wurtzite BeO [P63mc], iridium replacing beryllium (IrBe), each chemical potential set to the energy per atom of the pure element
functional: HSE
remark: a hybrid suits this metal reservoir poorly; not checked against measurements
formation energy (charge -1, Fermi level at VBM): 16.42 eV
formation energy (charge -2, Fermi level at VBM): 22.95 eV
formation energy (charge -3, Fermi level at VBM): 30.34 eV

interstitial H near the interface of SiO2 on relaxed Si0.5Ge0.5(001), 8.6 Å into the Si0.5Ge0.5 from interface 1, bonded to 2 Si at charge +1, bonded to 1 Si at charge -1
functional: HISS
remark: one site in one model; shallow levels aren't counted
lowest-energy charge state with the Fermi level at the Si0.5Ge0.5 valence band edge: 1 e
q (EF at Si0.5Ge0.5 CBM): -1 e

hydrolytic Si–Cl bond cleavage by aqueous acid (H3O⁺) in the Si(SiH3)3–Cl cluster model of halogen-etched Si, 4 additional explicit H₂O, etchant at 1 mol L⁻¹, associative reaction path
functional: PBE0-D3(BJ)/SMD//B3LYP-D4
remark: this method missed its lab check; the change with temperature is unreliable; probably too high, as the hydronium must stay beside the bond
decadic logarithm of the Eyring–Polanyi rate per bond in s⁻¹ at 80 °C with etchant at 1 mol dm⁻³: 3.5
decadic logarithm of the Eyring–Polanyi rate per bond in s⁻¹ at 160 °C with etchant at 1 mol dm⁻³: 3.3

monoclinic HfO2 [P21/c], bismuth replacing hafnium (BiHf), charge 0, spin 1/2, about C1 symmetry, nucleus: O with 2 Hf at 2.06 to 2.07 Å and 1 Bi at 2.19 Å, 2.19 Å from the atom with the most spin
functional: HSE
remark: this charge is never the stable one; the sign means little, as η is near 1
¹⁷O quadrupole coupling constant: -2.35 MHz
quadrupole asymmetry parameter: 0.92

N penetration TS at NiAl(100) (Al-terminated), N coverage 10.6 nm⁻² (7 per cell), least strongly bound atom between its lowest-energy surface and subsurface (depth ≤ 2.15 Å) sites, others stay on the surface
functional: rev-vdW-DF2
z(N) − z(top atoms of clean surface): -0.01 Å
shortest distance from the N atom to another N atom: 1.51 Å
shortest d(N–Al): 1.82 Å
shortest d(N–Ni): 1.84 Å
r(N···N) to the closest other N in the layer: 1.51 Å
N Bader charge: -1.22 e

product complex of the gas-phase ligand exchange Co(tmeda)Cl2 + Al(C2H5)3 → Co(tmeda)(C2H5)Cl + Al(C2H5)2Cl, quartet; tmeda: tetramethylethylenediamine
functional: ωB97X-D3(BJ)
separation of the aluminum and chlorine atoms between which the reaction forms a bond: 2.20 Å
Al-Cl Mayer bond order (bond formed by the reaction): 0.84

vacuum-separated HfO2 (111) slab containing 6 cation planes and constructed from the non-centrosymmetric orthorhombic structure (space group Pca2_1), polarization along c, 1 OH⁻ added on the face P points toward and 1 H⁺ on the face it points away from, 2 La replacing Hf with 1 O vacancy per 45 Å² cell, dopants in the first cation layer of the face P points away from
functional: r²SCAN on r²SCAN+rVV10 geometries
remark: not checked against measurements; includes a lasting rearrangement of the host; sensitive to the arrangement of H
change in vacuum-level offset upon doping (positive-polarization face minus negative-polarization face): 0.67 eV

Ta adatom on Pd(111)
functional: GGA-PBEsol
shortest distance to an Pd atom at the most stable adsorption site: 2.31 Å
Δz from the clean surface's topmost atom, at the most stable binding site: 1.55 Å
net atomic charge from Bader analysis at the most stable site: 1.18 e
absolute value of the Hirshfeld-projected spin moment on the adatom, most stable site: 0.00 Bohr magnetons
energy cost of moving from the fcc to the hcp hollow: -0.044 eV